r2SCAN+rVV10 predicts that a (10-17)-oriented GeSb2Te4 surface (R3m) (remark: may be polar) has a surface energy of 0.40 J/m2.
r2SCAN+rVV10 predicts that Sc5Pd4Si6 (Immm) has a density of 5.51 g/cm³, an energy above competing phases of -54 meV/atom, a cohesive energy of 5.52 eV/atom and a states at Fermi level of 0.30 per eV per atom.
r²SCAN gives ordered Cd0.75Zn0.25S (P-43m) a density of 4.63 g/cm³, an energy above competing phases of 13 meV/atom and a cohesive energy of 2.90 eV/atom.
a photodiode's simulation (drift-diffusion, with HSE06's gap and AMSET on r2SCAN's bands) predicts that pyrochlore Y2Ge2O7 has a photodiode bandwidth of 8.63 GHz, a bandwidth-efficiency product of 8.63 GHz, a saturation current density of 1002.3 A/cm² and a quantum efficiency at 193 nm of 100 %.
r2SCAN, with HSE06's ε∞ predicts that GdGa3(BO3)4 (R32) has a highest vibration at Γ, with the longitudinal shift of 1447 cm⁻¹.
r²SCAN gives a (110)-oriented Sc6Ni2Pd surface (Immm) (non-spin-polarized) a surface energy of 1.33 J/m2.
derived from Eliashberg theory (on r2SCAN's linear response, with PBEsol's spin-orbit correction) gives Ba2Sb (I4/mmm) a thermodynamic critical field at 0 K of 0 mT.
r²SCAN predicts that a (10-11)-oriented Zr3Nb2Ge3 surface (P63/mcm) has a surface energy of 2.11 J/m2.
r²SCAN predicts that Pd8GaGe2 (C2/m) has a coherence length without defects in r2SCAN of 1256 nm, a London penetration depth without defects in r2SCAN of 50 nm, a product of λ and the phonons' mean square energy of 65.3 meV² and a logarithmic mean energy of the phonons that couple in r2SCAN of 7.2 meV.
r2SCAN, intrinsic part, bands filled at 300 K predicts that La4IrHg (F-43m) has a spin Hall conductivity in r2SCAN with the spin along its own flow of 0 ħ/e S/cm and a spin Hall conductivity in r2SCAN of 143 ħ/e S/cm.
Boltzmann equation in the hybrid HSE06 predicts that ZnIn2SnO6 (R3) has a share of the lattice thermal conductivity that is tunnelling between modes at 300 K by the Boltzmann equation in HSE06 of 5.24 %, a ratio of the best direction's lattice thermal conductivity to the worst's at 300 K by the Boltzmann equation in HSE06 of 1.09, a lattice thermal conductivity in HSE06 at 300 K in the worst direction of 5.83 W/(m K), a mean width of the phonons, as a share of their frequency, at 300 K by the Boltzmann equation in HSE06 of 2.22 % and a mean lattice thermal conductivity at 300 K by the Boltzmann equation in HSE06 of 6.20 W/(m K).
r²SCAN gives Sm3Mg2In (P4/mmm) (remark: 4f moments left out; the magnetic order is undecided) a magnetic moment of 0.07 μB/atom.
Boltzmann equation in the hybrid HSE06 gives InAl(BO3)2 (R-3) a share of the lattice thermal conductivity that is tunnelling between modes at 300 K by the Boltzmann equation in HSE06 of 2.00 %, a ratio of the best direction's lattice thermal conductivity to the worst's at 300 K by the Boltzmann equation in HSE06 of 1.18, a lattice thermal conductivity in its worst direction at 300 K by the Boltzmann equation in HSE06 of 15.84 W/(m K), a mean width of the phonons, as a share of their frequency, at 300 K by the Boltzmann equation in HSE06 of 0.80 % and a mean lattice thermal conductivity in HSE06 at 300 K of 17.74 W/(m K).
r2SCAN+rVV10 predicts that InGeTe (P3m1) has a magnetic moment of 0.00 μB/atom.
time-dependent r2SCAN gives hcp Zr a main peak of electron energy loss by TDDFT of 17.0 eV.
PBE0 predicts that NaAuF4 (I4/mcm) has a magnetic moment of 0.00 μB/atom.
phonons at Γ and the response to a field (r2SCAN) predicts that MgB4 (Pnma) has a static permittivity, as AMSET was given it of 22.0 and a polar phonon's effective energy of 38 meV.
perturbation theory (r2SCAN) predicts that Cs2SnF6 (P-3m1) has an electronic permittivity, as AMSET was given it of 2.2.
HSE gives KNb3O8 (P21/c) a static dielectric constant of 22.5.
DFT (r2SCAN) predicts that orthorhombic NaMnO2 (start: r²SCAN) has a band gap of the r2SCAN run from which G0W0 starts of 1.72 eV.
r²SCAN gives a (01-12)-oriented Ta4MoC4 surface (P3m1) a surface energy of 2.32 J/m2.
r²SCAN predicts that wurtzite-stannite Cu2HgGeS4 (temperature: 300) has a lattice thermal conductivity along c at 300 K by the Boltzmann equation in r2SCAN of 1.48 W/(m K).
r²SCAN gives LiCuIn2Se4 (I-4) a shear modulus of 19 GPa and a Young's modulus of 50 GPa.
r²SCAN gives Cu3SiSe4 (I-42m) a phonon-limited resistivity at 300 K along the best direction in r2SCAN of 43.67 μΩ cm, a ratio of the highest to the lowest resistivity by direction in r2SCAN of 1.05, a phonon-limited resistivity at 77 K by Ziman's formula in r2SCAN of 7.60 μΩ cm, a rise of the phonon-limited resistivity with temperature at 300 K in r2SCAN of 0.366 % per K, a Drude lifetime of the electrons at 300 K in r2SCAN of 14.4 fs and a plasma energy in r2SCAN of 2.77 eV.